| Crystal | System | Method | Remark | ¹⁷O quadrupolar coupling constant C_Q [MHz] | EFG tensor asymmetry |
|---|---|---|---|---|---|
| a-InGaZnO4 model prepared by cooling at 270 K/ps | O atom (bonded to 2 In and 1 Ga at 1.87 to 2.10 Å), non-defective cell, melt-quench realization 3 | r²SCAN | such values missed their lab check; a learned potential made the glass | 5.99 | 0.47 |